{"formula": "gas-phase dissociation Te(SiMe3)2⁻ → Te(SiMe3)⁻ + SiMe3", "xc": "ωB97M-V//ωB97X-D3(BJ)", "remark": "not checked against measurements; the ion is at best metastable", "0 K dissociation energy [eV]": 0.44}
{"formula": "reactant complex of the gas-phase oxidative addition Ru(dmbd)(CO)2 + CH3CH2I → Ru(C2H5)(dmbd)I(CO)2", "case": "singlet; dmbd: 2,3-dimethylbutadiene", "xc": "ωB97X-D3(BJ)", "entropy with respect to the infinitely separated reactants (298 K, 1 bar) [J/(mol K)]": -186.5, "net charge of the first reactant fragment from Hirshfeld population analysis [e]": -0.20}
{"formula": "BH3 + F → BH2 + HF reaction with all species adsorbed on Mo(110)", "xc": "rev-vdW-DF2", "remark": "not checked against measurements", "ΔE of reaction with adsorbates at infinite separation [eV]": 1.48}
{"formula": "cubic InP", "sg": "F-43m, #216", "case": "boron interstitial defect, 1E20 defects/cc, defect charge +1, free-carrier scattering off", "xc": "HSE06 (partly with r2SCAN force constants) + T-matrix and Boltzmann transport", "remark": "the same calculation in r2SCAN missed its lab check on dopants that give free carriers; the defect's scattering is probably a little low", "LTC at 300 K with the defect modelled as massless and altering only the interatomic force constants [W/(m K)]": 22.2}
{"formula": "slab model of the orthorhombic Pca21 ZrO2 (111) surface (free-standing, 5 cation layers)", "case": "polar axis c, in-plane lattice relaxed, with areas as cut, with 1 × (OH⁻ added on the positive face and H⁺ added on the negative face) per 46 Å² cell", "xc": "one-shot HSE06 on r2SCAN+rVV10 orbitals and geometries", "remark": "not checked against measurements; sensitive to the arrangement of H; the k-mesh can miss a band edge", "E_vac − E_CBM(bulk) at the positive polar face [eV]": 1.63, "χ (bulk CBM, P⁻ surface) [eV]": 1.67}
{"formula": "gas-phase dissociative ionization e⁻ + nBuOH → nBu + OH⁺ + 2 e⁻", "case": "parent molecule: 1-butanol", "xc": "CCSD(T)//ωB97X-D3(BJ)", "thermochemical threshold E_th(0 K) [eV]": 16.89}
{"formula": "amorphous Al2O3 with 7.2 OH/nm²", "case": "reaction O-H* + AlMe3 → O-AlMe2* + CH4 (AlMe3 = trimethylaluminium) at a full inhibitor layer of acetic acid (bound by AcOH + OH* → C2H3O2* + H2O; 5.4 per nm²), A = 1.11 nm², P = 10 Pa", "xc": "transition-state theory on rev-vdW-DF2//r2SCAN+rVV10", "remark": "not checked against measurements; from a constrained structure, not a true saddle; one patch of a glass that a learned potential made; the reference layer relaxed to a lower form; the slab has a lower form; with estimated vibrations", "log10 of the net rate per site in s⁻¹ at 150 °C, ignoring competing reactions": -4.9, "log10 of the net rate per site in s⁻¹ at 250 °C, ignoring competing reactions": -4.3, "log10 of the net rate per site in s⁻¹ at 350 °C, ignoring competing reactions": -3.8}
{"formula": "free pair of neutral technetium and bismuth atoms", "case": "lowest state found, impact parameter b = 0, vs. E_cm", "xc": "scalar-relativistic Hartree-Fock", "remark": "not checked against measurements", "closest-approach distance at 300 eV [Å]": 1.011, "closest-approach distance at 1000 eV [Å]": 0.753, "closest-approach distance at 3000 eV [Å]": 0.551}
{"formula": "O vacancy near the amorphous SiO2/amorphous InGaZnO4 interface (model 2)", "case": "5.4 Å into the amorphous SiO2 from interface 1, total charge 0, reaction: Si-Si + H2O → Si-OH + H-Si", "xc": "r2SCAN + transition-state theory with a kT/h prefactor", "remark": "one path at one site in one model; may include a change elsewhere in the stack; not checked against measurements", "log10 of the zero-point-energy-corrected forward reaction frequency in Hz (s⁻¹) at 125 °C": -15.7, "log10 of the zero-point-energy-corrected forward reaction frequency in Hz (s⁻¹) at 400 °C": -3.8, "log10 of the ZPE-corrected reverse rate constant in s⁻¹ at 125 °C": -17.1, "log10 of the ZPE-corrected reverse rate constant in s⁻¹ at 400 °C": -4.6}
{"formula": "aqueous cleavage of the Si-N bond of Si(NH2)3-NHSiH3 (a cluster model of silicon nitride) by HO2⁻ (keeping its O-O bond)", "case": "3 extra explicit H2O, [etchant] = 1 M, associative pathway", "xc": "PBE0-D3(BJ)/SMD//B3LYP-D4", "remark": "this method missed its lab check; in ωB97M-V/SMD it lies below a neighboring minimum, so is no barrier from that side", "relative Gibbs energy of TS3 (Si-N scission and H transfer, 25 °C, separated reactants = 0) [kJ/mol]": 45.0}
{"formula": "electron-impact ion-pair formation from gas-phase RhHCl2 giving rearranged RhHCl⁺ and Cl⁻", "xc": "CCSD(T)//ωB97X-D3(BJ)", "remark": "not checked against measurements; a ground state's spin is unsure", "thermochemical threshold E_th(0 K) [eV]": 7.52}
{"formula": "gaseous Nb(C5Me5)(C7H7) (C7H7 has SMILES C1=CC=C[CH-]C=C1)", "case": "from the crystal with space group Pnma, 4 formula units per primitive cell, hypothetical packing copied from the Ta analogue, an ordered model of a disordered crystal", "xc": "rev-vdW-DF2", "total dipole moment [D]": 2.71, "mean bond length ⟨d(Nb–C)⟩ [Å]": 2.348}